Calculated properties

Crystal  Symmetry  Case  Method  Remark  Result
Ni7PtSi8  P-1  (001) surface, ending in Ni3PtSi4 over Ni4Si4  DFT (r2SCAN)  -  surface energy 1.9 J/m2
aluminum antimonide (AlSb)  -  Al-site vacancy (V_{Al})  r2SCAN+rVV10 with HSE06 band edges  -  unpaired electrons (charge -1) 2; unpaired electrons (charge -2) 1; unpaired electrons (charge -3) 0.00
C40 chromium disilicide  -  P-on-Si substitution (P_{Si})  r2SCAN with HSE06 band edges  further charges may be stable  transition level above valence band (+1/0) 1.37 eV; transition level below conduction band (+1/0) 0.00 eV
Sc2InSe4  Cmcm  (001) facet, Se termination above Sc and, on the other side, InSe termination above Se  DFT (r2SCAN)  -  mean surface energy 0.32 J/m²; mean tensile surface stress averaged over directions -0.5 N/m